First-principles data

Crystal & Symmetry & Theory & Valence-band spin splitting Δ_v [meV] & Valence-band spin-splitting constant [eV Å] & Conduction-band spin splitting Δ_c [meV] \\
\hline
ZrSnSeS3 & No. 31 & r2SCAN+SOC & 11 & 0.24 & 4 \\